{"compound": "Pt3In/Re/Ir(111) at +1.2% strain, 150 °C", "method": "RPBE harmonic vibrations", "metal–CO stretching wavenumber at the top site [cm^-1]": 429, "stretching frequency ν(C–O) for top-site CO [cm^-1]": 2039}
{"compound": "Pt₃Ge-covered Ru(0001) subjected to −2% strain at T = 150 °C", "method": "RPBE harmonic vibrations", "metal–CO stretching wavenumber at the top site [cm^-1]": 440, "stretching frequency ν(C–O) for top-site CO [cm^-1]": 2062}